Computed values

triclinic Ag₂OF₃ (P1̄, no. 2) | r2SCAN+rVV10 | Pugh's ductility index (B/G): 3.09 | longitudinal sound velocity: 3.62 km/s | vt: 1.72 km/s | average sound speed v_avg: 1.94 km/s | Debye temperature TD: 241 K | minimum lattice thermal conductivity: 0.68 W m⁻¹ K⁻¹
trigonal RbIrCdH₆ (P312, no. 149) | r²SCAN | Pugh's ductility index (B/G): 3.54 | longitudinal sound velocity: 3.02 km/s | vt: 1.37 km/s | average sound speed v_avg: 1.54 km/s | Debye temperature TD: 190 K | minimum lattice thermal conductivity: 0.55 W m⁻¹ K⁻¹
Ca3W3N5 (P-1) | r²SCAN (remark: metallic, and in good metals electrons carry most of the heat) | Pugh's ductility index (B/G): 2.26 | longitudinal sound velocity: 4.95 km/s | vt: 2.61 km/s | average sound speed v_avg: 2.92 km/s | Debye temperature TD: 353 K | minimum lattice thermal conductivity: 0.93 W m⁻¹ K⁻¹
tetragonal Cd₃BeS₄ (I4̄2m, no. 121) | r²SCAN | Pugh's ductility index (B/G): 2.76 | longitudinal sound velocity: 4.76 km/s | vt: 2.35 km/s | average sound speed v_avg: 2.64 km/s | Debye temperature TD: 280 K | minimum lattice thermal conductivity: 0.67 W m⁻¹ K⁻¹
monoclinic Ca₂YTaN₄ (P2/m, no. 10) | r²SCAN | Pugh's ductility index (B/G): 1.34 | longitudinal sound velocity: 7.30 km/s | vt: 4.46 km/s | average sound speed v_avg: 4.93 km/s | Debye temperature TD: 618 K | minimum lattice thermal conductivity: 1.6 W m⁻¹ K⁻¹
orthorhombic CrNiRhIr (Pmm2, no. 25) | r²SCAN (remark: metallic, and in good metals electrons carry most of the heat) | Pugh's ductility index (B/G): 1.72 | longitudinal sound velocity: 5.58 km/s | vt: 3.20 km/s | average sound speed v_avg: 3.55 km/s | Debye temperature TD: 451 K | minimum lattice thermal conductivity: 1.2 W m⁻¹ K⁻¹
tetragonal Ti₃PdN (I4/mcm, no. 140) | r²SCAN (remark: metallic, and in good metals electrons carry most of the heat) | Pugh's ductility index (B/G): 2.06 | longitudinal sound velocity: 7.08 km/s | vt: 3.85 km/s | average sound speed v_avg: 4.29 km/s | Debye temperature TD: 534 K | minimum lattice thermal conductivity: 1.4 W m⁻¹ K⁻¹
orthorhombic Ba₄Au₃In (Pmm2, no. 25) | r²SCAN (remark: metallic, and in good metals electrons carry most of the heat) | Pugh's ductility index (B/G): 2.63 | longitudinal sound velocity: 2.46 km/s | vt: 1.23 km/s | average sound speed v_avg: 1.38 km/s | Debye temperature TD: 125 K | minimum lattice thermal conductivity: 0.25 W m⁻¹ K⁻¹
rhombohedral Sc₈C₄O (R3̄m, no. 166) | r²SCAN (remark: metallic, and in good metals electrons carry most of the heat) | Pugh's ductility index (B/G): 1.50 | longitudinal sound velocity: 7.81 km/s | vt: 4.64 km/s | average sound speed v_avg: 5.14 km/s | Debye temperature TD: 611 K | minimum lattice thermal conductivity: 1.5 W m⁻¹ K⁻¹
cubic MgRuPdSn (F4̄3m, no. 216) | r²SCAN (remark: metallic, and in good metals electrons carry most of the heat) | Pugh's ductility index (B/G): 2.62 | longitudinal sound velocity: 5.03 km/s | vt: 2.53 km/s | average sound speed v_avg: 2.83 km/s | Debye temperature TD: 335 K | minimum lattice thermal conductivity: 0.89 W m⁻¹ K⁻¹
Li2MgMn3O8 (P4332) | r2SCAN+U | Pugh's ductility index (B/G): 1.69 | longitudinal sound velocity: 7.69 km/s | vt: 4.42 km/s | average sound speed v_avg: 4.91 km/s | Debye temperature TD: 684 K | minimum lattice thermal conductivity: 2.0 W m⁻¹ K⁻¹
monoclinic BaLa₄Te₅ (C2/m, no. 12) | r2SCAN+rVV10 (remark: metallic, and in good metals electrons carry most of the heat) | Pugh's ductility index (B/G): 2.12 | longitudinal sound velocity: 3.73 km/s | vt: 2.01 km/s | average sound speed v_avg: 2.24 km/s | Debye temperature TD: 204 K | minimum lattice thermal conductivity: 0.40 W m⁻¹ K⁻¹
triclinic Bi₂V₃(PO₄)₆ (P1, no. 1) | r2SCAN+U | Pugh's ductility index (B/G): 1.96 | longitudinal sound velocity: 5.27 km/s | vt: 2.90 km/s | average sound speed v_avg: 3.24 km/s | Debye temperature TD: 409 K | minimum lattice thermal conductivity: 1.1 W m⁻¹ K⁻¹
Ba2AgIn2 (C2/m) | r²SCAN (remark: metallic, and in good metals electrons carry most of the heat) | Pugh's ductility index (B/G): 2.05 | longitudinal sound velocity: 2.86 km/s | vt: 1.56 km/s | average sound speed v_avg: 1.74 km/s | Debye temperature TD: 162 K | minimum lattice thermal conductivity: 0.32 W m⁻¹ K⁻¹
tetragonal ordered SnSb₀.₈As₀.₂ (I4/mmm, no. 139) | r2SCAN+rVV10 (remark: metallic, and in good metals electrons carry most of the heat) | Pugh's ductility index (B/G): 1.83 | longitudinal sound velocity: 3.94 km/s | vt: 2.22 km/s | average sound speed v_avg: 2.47 km/s | Debye temperature TD: 243 K | minimum lattice thermal conductivity: 0.51 W m⁻¹ K⁻¹
monoclinic Sc₄N (C2/c, no. 15) | r²SCAN (remark: metallic, and in good metals electrons carry most of the heat) | Pugh's ductility index (B/G): 2.01 | longitudinal sound velocity: 6.27 km/s | vt: 3.43 km/s | average sound speed v_avg: 3.83 km/s | Debye temperature TD: 421 K | minimum lattice thermal conductivity: 1.0 W m⁻¹ K⁻¹